Compound  Functional  Remark  Singlet TS enthalpy relative to isolated reactants (T = 298 K) [kJ mol⁻¹]
the gas-phase ligand exchange SiH(CH3)3 + BH3 → SiH2(CH3)2 + BH2CH3  PW6B95-D3(BJ)//ωB97X-D3(BJ)  not checked against measurements  37.2